Computed values

When NbWAsP3 (space group Cm) (-1.2% biaxial strain in the (001) plane) is calculated with DFT-PBEsol, the theoretical bandgap energy is 0.00 eV.